formula, case, functional, remark, result
amorphous InGaZnO4 with a low mass density of 5.24 g cm⁻³, "Zn atom (neighbours O at 1.90, 1.95, 2.07 and 2.13 Å; nearest metal Ga at 2.83 Å), no defects, quench #6", r²SCAN ΔSCF, not checked against measurements; a learned potential made the glass, Zn 2p XPS binding energy shift vs. the mean over Zn atoms in the defect-free film 0.23 eV
amorphous In-Ga-Zn-O (In:Ga:Zn = 1:4:1), "Ga atom (bonded to 5 O; 3.72 Å from the defect) at an O vacancy (charge +2; the missing O was bonded to 1 In and 2 Ga; nearest metals In at 2.2 Å, Ga at 2.7 Å, Ga at 2.8 Å, In at 3.3 Å and Ga at 3.5 Å)", DFT-r2SCAN, "not checked against measurements; a learned potential made the glass; without the cell's charged background, about 0.2 eV higher per unit of positive charge; with the core hole its sign may differ", initial-state Ga 1s core-level shift (CLS) from the mean Ga binding energy in the defect-free film 0.01 eV; initial-state chemical shift of the Ga 1s XPS binding energy from the same atom's defect-free value -0.18 eV
gas-phase reaction AlH2Et → AlH3 + C2H4, -, transition-state theory on CCSD(T)//PBE0-D3(BJ), not checked against measurements, lg(k∞/s⁻¹) at T = 200 °C -1.6; lg(k∞/s⁻¹) at T = 300 °C 0.9; lg(k∞/s⁻¹) at T = 400 °C 2.6
monoclinic (P21/c) ZrO2 with uncompensated vacancies on 3.12% of the O sites, "clamped to the polar phase's (111) plane at +2% biaxial strain, in its own lowest orientation, Zr32O62 cell", DFT (LDA), not checked against measurements, shortest lattice parameter of the pseudocubic cell 4.911 Å; intermediate-length cell edge in the pseudocubic setting 5.063 Å; length of the longest pseudocubic cell edge 5.298 Å
single gas-phase pair of neutral V and Tl atoms, "lowest state identified, atoms colliding head-on, vs. initial relative kinetic energy", scalar-relativistic CCSD(T), "not checked against measurements; lacks spin-orbit coupling, which matters here", internuclear separation at closest approach for E = 1 eV 2.146 Å; internuclear separation at closest approach for E = 3 eV 1.980 Å; internuclear separation at closest approach for E = 10 eV 1.728 Å; internuclear separation at closest approach for E = 30 eV 1.455 Å; internuclear separation at closest approach for E = 100 eV 1.147 Å
CH2F⁺ + CH2⁻ channel in the electron-impact ion-pair dissociation of gas-phase CH2FCH2, parent molecule: 2-fluoroethyl radical, ωB97M-V//ωB97X-D3(BJ), not checked against measurements, 0 K thermochemical limit for the reaction 12.60 eV
otherwise hydrogen-terminated Si(110) surface, "reaction SiH4(g) → SiH3* + H* (dissociative adsorption) at two bonded surface atoms (bare Ge and bare Ge), surface supercell of 1.25 nm²", rev-vdW-DF2//r²SCAN+rVV10, not checked against measurements, ΔE_ads before reaction (negative if bound) -0.29 eV; energy change on going from the separated reactants to the product -1.40 eV
monoclinic hafnia, "B_O center, 4e site, 3×Hf + 1×O coordination, d_avg = 2.19 Å, optimal growth limit for incorporation, with μ_B − μ_B(elemental) = -1.57 eV and μ_O − μ_O(elemental) = -5.67 eV", r²SCAN with HSE06 band edges, not checked against measurements, formation energy at the VBM for charge state -2 14.20 eV; formation energy at the VBM for charge state -3 18.92 eV
F-terminated Si(100)-(2×1) (one F per dimer atom), "O atom (in OH; bonded to H, and to Si of the surface; donating an H bond to O) of reacted H2O2 (split into 2 × OH (on Si)), surface concentration Γ = 0.85 nm⁻²", r²SCAN ΔSCF on r²SCAN+rVV10 geometries, not checked against measurements; other products may be lower, ΔBE(O 1s) vs. O bonded to H and O in H2O2(g) -3.04 eV; initial-state part of the O 1s shift (relative to O bonded to H and O in gaseous H2O2) -0.27 eV; final-state (screening) part of the O 1s shift (relative to O bonded to H and O in gaseous H2O2) -2.77 eV
rutile cell of 8 TiO2 formula units in which 1 Al and 1 V occupy Ti sites, "most stable ordering identified (P1), optimized at zero stress, undistorted rutile axes labeled so that a ≤ b", DFT (LDA), the same calculation in PBEsol on the r2SCAN+rVV10 structure missed its lab check, optical relative permittivity parallel to a 6.72; electronic dielectric constant ε∞ along b 6.83; ε∞ (E ∥ c) 7.85
"heavily gallium-doped ZnO (P63mc, 6.25% of the zinc replaced, 2.6×10²¹ dopant atoms/cm³)", "periodic neutral impurities, r2SCAN lattice of the undoped host, spin-orbit coupling neglected", TASK on r²SCAN geometries, the same calculation in HSE06 missed its lab check, Fermi energy EF above the valence-band maximum (VBM) 3.519 eV; optical band gap widening 1.688 eV; m*_opt (electrons) 0.556 m_e; ωp (unscreened) 2.56 eV
the gas-phase reaction SiF2(OH)2 → SiF2(OH) + OH, -, r²SCAN-D4//PBE0-D3(BJ), not checked against measurements, enthalpy of bond dissociation at 298 K 552.9 kJ/mol